Simulation summary

MACE-MPA-0 (machine-learned potential) run on NiCuAl2 [P4/mmm, No. 123] finished: B0 = 147 GPa
HSE06@PBE run on zirconium disulphide, two-dimensional structure, biaxially strained in plane by -1% finished: ionization energy = 6.93 eV
optB88-vdW run on Sc2AlSb3 [P-6m2, No. 187] finished: E_form = -0.56 eV/atom
GGA-PBEsol run on PtPd2NiSi4 [Pm, No. 6] (remark: without LO-TO splitting) finished: top zone-centre optical mode = 424 cm^-1